First-principles data

Within PET-OMat-S (machine-learned potential), PbV₂SnO₆ (space group Fm-3m, #225) (remark: without LO-TO splitting) is found to have a highest phonon wavenumber at q = 0 (without LO–TO splitting) of 705 cm⁻¹.
Ge₅Si (space group Imm2, #44) (+1% biaxial strain in the (001) plane, other dimensions held) was studied in Tersoff (force field) (remark: without LO-TO splitting), where its highest phonon wavenumber at q = 0 (without LO–TO splitting) equals 418 cm⁻¹.